DFT results

r²SCAN gives neutral V_Te (3-fold site) in monoclinic Hf3 P1 Te3 [#11] (28-atom cell, from the pure elements) a formation energy E_f of 3.10 eV.
GGA-PBEsol gives neutral Pt_i in orthorhombic B1 Pt2 [#70] (24-atom cell, B-rich) a formation energy E_f of 3.02 eV.
GGA-PBEsol gives neutral V_Sb in rhombohedral Al1 Ga3 P3 Sb1 [#160] (32-atom cell, from the pure elements) (remark: doubtful) a formation energy E_f of 1.66 eV.
LDA gives neutral Cu_Sc (12-fold site) in monoclinic Cu2 Sc2 Si3 [#11] (28-atom cell, from the pure elements) (remark: doubtful: it includes the strain energy of another functional's geometry) a formation energy E_f of 3.29 eV.
r²SCAN gives neutral C_Si in cubic C1 Sc3 Si1 [#221] (35-atom cell, from the pure elements) a formation energy E_f of 3.97 eV.
r²SCAN predicts that neutral V_Sr in monoclinic Nb2 O7 Sr2 [#12] (33-atom cell, from the pure elements) has a formation energy E_f of 11.01 eV.
BLYP gives neutral O_i in tetragonal Ba2 O6 Ru1 Ti1 [#139] (30-atom cell, from the pure elements) (remark: doubtful: it includes the strain energy of another functional's geometry) a formation energy E_f of 2.85 eV.
r2SCAN+SOC predicts that neutral V_S in orthorhombic As3 S1 Sc4 [#65] (32-atom cell, from the pure elements) (remark: doubtful: it includes the strain energy of another functional's geometry) has a formation energy E_f of 4.83 eV.